Simulation summary

1. In3BiTe4 [I4/mmm], neutral missing Bi atom (v_Bi), simulation box of 32 atoms: DFT (LDA) electronic density of states near the Fermi level (within about 0.4 eV) 0.481 states/eV per atom
2. SrAgCrSe3 [P21/m]: PBEsol+DMFT highest long-lived on-site d-electron moment in the paramagnetic (PM) phase 3.314 μ_B, largest equal-time local magnetic moment of any d shell 3.505 μ_B
3. NaSrBO3 [P21/c], neutral Na vacancy, 48-atom cell: DFT (r2SCAN) net magnetic moment of the simulation cell (spin only) 1 μ_B, largest atomic spin magnetic moment 0.052 μ_B
4. CdHgS2 [Pmc21], (010)-oriented surface, 7.2-Å-thick slab: PBEsol+D3(BJ) (remark: doubtful: it includes the strain energy of another functional's geometry) E_surf 0.50 J/m^2
5. MgTl2Cl4 [C2/m], (010)-oriented surface, 9.5-Å-thick slab: DFT (PBEsol) E_vac − E_VBM 6.49 eV
6. Cd8Zn2S2Te5Se3 [C2]: DFT (r2SCAN) mean Te–neighbor distance (4 nearest neighbors) 2.766 Å, mean Se–neighbor distance (4 nearest neighbors) 2.634 Å
7. Sb6STe8, neutral Te vacancy (site 2 of 3) in a sheet, 30-atom cell, from the pure elements: PET-OMAD-S+D3(BJ) (machine-learned potential) formation energy 1.60 eV
8. BaSi2 [P6/mmm], Li on the Si site (Li_Si), sublattice concentration 1/24: hybrid DFT (HSE06) substitution energy E_sub -1.16 eV
9. TiTaPt2Al4 [Pmm2], neutral C at an interstitial site (C_i), 32-atom host supercell, chemical potentials taken from the elemental phases: hybrid DFT (HSE06) (remark: doubtful: it includes the strain energy of another functional's geometry) formation energy 0.35 eV
10. HfPt4In [P21/m]: HSE12 electronic density of states near the Fermi level (within about 0.4 eV) 0.214 states/eV per atom
11. Li2TlCl3 [Immm], (010)-oriented surface, 5.1-Å-thick slab: DFT (r2SCAN) E_vac − E_VBM 7.17 eV
12. NaLaSn2O6 [P4/mmm]: DFT (r2SCAN) volume per atom 13.2 Å³/atom
13. Sr4S3 [R-3m], (10-11) surface, 10.9 Å film: DFT (LDA) (remark: doubtful: it includes the strain energy of another functional's geometry) E_surf 0.89 J/m^2
14. Ba2CuO3 [Immm], As on the O site (As_O) (next to 2 Cu), sublattice concentration 1/15: DFT (r2SCAN) lattice parameter a 3.933 Å, unit-cell edge length b 4.313 Å, lattice parameter c 12.98 Å, average of the 2 shortest interatomic distances from the doping site 2.397 Å, ΔV_atom/V_atom 7.585 %
15. Zr3NbBi [C2/m], (100)-oriented surface, 10.9-Å-thick slab: r²SCAN+SOC electronic density of states near the Fermi level (within about 0.2 eV) 0.999 states/eV per atom
16. alpha-As2Te3 [C2/m]: r²SCAN+rVV10 calculated largest energy gap near the Fermi level 0.529 eV, calculated HOMO-LUMO energy gap ΔE_HL 0.529 eV [measured: band gap = 1.0 eV (298 K)]